DFT results

According to DFT-r2SCAN, B1 Ca3 N3 in P4/mmm, no. 123 (at 300 kelvin) has a median speed (heat carriers along the best direction) of 2.9 km/s and a median lifetime (heat carriers along the best direction) of 5.5 ps.
According to DFT-r2SCAN, Wadsley–Roth Nb9O21(PO4) in I-4, no. 82 has an energy above hull of 0.0 meV/atom, a cohesive energy of 6.64 eV/atom and a density of 4.48 g/cm³.
At the HSE06 + spin-orbit coupling level, WSe2 in P-6m2 shows a undoped Seebeck coefficient with scattering by density of states (900 K) of 178 μV/K.
At the DFT-r2SCAN level, C3 Sc4 in I-43d, no. 220 shows a highest polar longitudinal frequency of 660 cm-1.
At the r2SCAN+U and PBEsol+U level, ordered Sr2FeW0.5Mo0.5O6 in P-1, no. 2 shows a static dielectric constant of 36.4.
According to PBEsol + spin-orbit coupling, Bi1 Pt1 Se1 in P2_13, no. 198 has a resistivity at 300 K of 51.0 μΩ cm.
At the r2SCAN + spin-orbit coupling level, electrons in SrBiO2(NO3) in Cm shows a Seebeck coefficient at 900 K (doping 1e+18 per cm³) of -763 μV/K, a Seebeck coefficient at 900 K (doping 1e+19 per cm³) of -565 μV/K, a Seebeck coefficient at 900 K (doping 1e+20 per cm³) of -366 μV/K and a Seebeck coefficient at 900 K (doping 1e+21 per cm³) of -170 μV/K.
According to r2SCAN + spin-orbit coupling, hole transport in zinc diarsenide in P2_1/c, no. 14 (remark: The undoped crystal's own electrons and holes change the coefficient by 10 μV/K or more up to 10¹⁸ per cm³ at 600 K and up to 10¹⁹ at 900 K, and the second set's often at heavier doping and lower temperature too. Those values hang on the gap, and on giving electrons and holes the same relaxation time. r2SCAN usually makes a gap too narrow. HSE06 gives these bands a gap of 0.91 eV) has a Seebeck coefficient at 300 K (doping 1e+18 per cm³) of 464 μV/K, a Seebeck coefficient at 300 K (doping 1e+19 per cm³) of 270 μV/K, a Seebeck coefficient at 300 K (doping 1e+20 per cm³) of 100 μV/K and a Seebeck coefficient at 300 K (doping 1e+21 per cm³) of 24 μV/K.